interstitial H near the interface of amorphous HfO2 on amorphous InGaZn4O7, 0.5 Å into the amorphous InGaZn4O7 from interface 2, bonded to 1 O at charge +1, bonded to 2 Zn at charge -1 | HISS (remark: one site in one model; shallow levels aren't counted) | stable defect charge from VBM to CBM of amorphous InGaZn4O7: 1 e
missing O atom near the interface of amorphous Al2O3 with amorphous InGaZn4O7, 0.1 Å into the a-Al2O3 from interface 1 | HSE06 hybrid DFT (remark: one site in one model; shallow levels aren't counted; a nearby site is lower; a lower state of another sort isn't counted; a lower structure may be missing) | stable defect charge from VBM to CBM of amorphous InGaZn4O7: 2 e